Computed values

ilmenite-type zinc metasilicate in R-3, F replacing O; a hydrogen-like model (on r²SCAN's band mass) (remark: a hydrogen-like estimate); E_C − E_D for F (HSE06): 0.03 eV; HSE06 energy separation between the deepest defect level and the nearest band edge: 0.03 eV
Ba7Ca8Ni(O2)16 in P1, spin-paired calculation; PBE0; cell volume per atom: 14.8 A^3/atom
Rh7CuGe8 in Pm; DFT-r2SCAN; B_0: 163 GPa
V2W in Fmmm; DFT-r2SCAN; formation enthalpy: -0.04 eV per atom
Lu2Sc4MoN8 in Cm; DFT-r2SCAN; crystal density: 6.55 g/cm3; crystal binding energy relative to isolated atoms: 6.29 eV per atom
gadolinium(II) oxide in P3m1; r²SCAN+rVV10 (remark: the magnetic order is undecided); net magnetization: 1.69 μ_B/atom
Rh2GeSb in Pmc21; DFT-r2SCAN; cell volume per atom: 17.1 A^3/atom
Y5ZrN6 in C2/m; DFT-r2SCAN; crystal density: 6.08 g/cm3; signed distance to the hull of all other phases (positive above): -10 meV atom⁻¹; crystal binding energy relative to isolated atoms: 6.56 eV per atom; N(E_F): 0.13 per eV per atom
zinc-blende cadmium(II) selenide; r²SCAN+rVV10; crystal density: 5.60 g/cm3; signed distance to the hull of all other phases (positive above): -376 meV atom⁻¹; crystal binding energy relative to isolated atoms: 2.74 eV per atom [experiment: density = 5.74 g/cm³ (zincblende, 300 K); CdSe (P63mc): cohesive energy = 2.46 eV per atom (Born-Haber cycle)]
triiron nitride in C2221; DFT-r2SCAN; net magnetization: 0.00 μ_B/atom [experiment: Fe3N (ε, P6322): saturation moment per atom = 1.49 μB (298 K)]
Sr3Mn2O8 in R-3m; DFT-r2SCAN; formation enthalpy: -2.54 eV per atom
AgCu2SbSe4 in I-42m; r²SCAN+rVV10; calculated E_gap: 0.00 eV
orthorhombic yttrium tungstate, Cu at an interstitial site; the study of a defect (r²SCAN, against HSE06's band edges); interstitial incorporation energy of copper from its elemental phase, with the Fermi level at the centre of the band gap: 0.62 eV
B13C3N12 in P-3m1; r²SCANh; formation enthalpy: -1.17 eV per atom
Ti2ReNi2Ga in P-3m1, (11-20) surface; RPBE (remark: on (11−20), with the saddle 0.73 eV below the gas); dissociative adsorption barrier of gas-phase CO (RPBE): 0.00 eV
TlAl15Sn8O32 in P1; r²SCANh; calculated E_gap: 3.10 eV
AcO in P-3m1, (01-12) surface plane; r²SCAN+rVV10; surface formation energy: 0.72 J/m2
Mg3ZnO4 in C2/m; DFT-HSE06; cell volume per atom: 11.1 A^3/atom
RaPd2Sn in Pmmn; DFT-r2SCAN; cell volume per atom: 27.1 A^3/atom
Zn2Au3TaO6 in C2/m; DFT-HSE06; calculated direct gap E_g^dir: 1.94 eV; calculated band gap with SOC: 1.73 eV
MgMoN2 in P63/mmc; the study of doping limits (r²SCAN+rVV10, against HSE06's band edges); p-type doping limit above the VBM: -2.30 eV; n-type pinning energy below the CBM: -0.35 eV
KCuIn2O4 in P-3m1; HSEsol; net magnetization: 0.00 μ_B/atom
TaGe2 in P6222, dilute Mn solute; DFT-r2SCAN; enthalpy of solution of Mn substituting for Ta: 0.66 eV; enthalpy of solution of Mn substituting for Ta at the solubility limit: 1.00 eV; misfit volume of substitutional manganese on the tantalum sublattice: -0.8 Å3; Mn–vacancy binding energy for Mn on the Ta site: 0.30 eV
Zn2AsI in I-42d; DFT-r2SCAN; net magnetization: 0.00 μ_B/atom
KLuTe2 in R-3m; the study of doping limits (r²SCAN, against HSE06's band edges); p-type doping limit above the VBM: -0.59 eV; n-type pinning energy below the CBM: -0.51 eV
Na2Si(PO4)2 in P-3; DFT-r2SCAN; formation enthalpy: -2.52 eV per atom
NaLiCaMo6Se8 in P1; DFT-HSE06; calculated E_gap: 1.80 eV
InAl2P3 in Cmc21; G0W0 with the Wannier-Mott model (from r²SCAN) (remark: with the binding by the Wannier-Mott model); G0W0-BSE energy of the first direct exciton: 2.97 eV
Nd2MgNi2 in P4/mbm, elements: metals; DFT-r2SCAN; lowest formation energy of an A_B + B_A antisite defect pair: 1.25 eV
CuMg30GaV16O72 in P3; r²SCAN, without spin-orbit coupling, at 300 K; electron DOS mass: 7.23 m_0; DOS effective mass m_d* for holes: 22.03 m_0
Ge2SiO6 in P42/mnm, ion: O, by: vacancy, directions: 3; r²SCAN (on a learned potential's structures, which DFT didn't relax again where its forces were small, with any size correction from that potential's own relaxations); migration barrier E_m for 3D O diffusion by the vacancy mechanism: 2.21 eV
Sc2Hf5O13 in P1; DFT-HSE06; net magnetization: 0.00 μ_B/atom